Simulation summary

DFT-r2SCAN gives W2Ru5SiB2 (space group P4/mbm) an absorption of a small sphere in water (400 to 700 nm) of 8.4 μm²/μm³ and an absorption of a small sphere in water (700 to 1350 nm) of 3.0 μm²/μm³.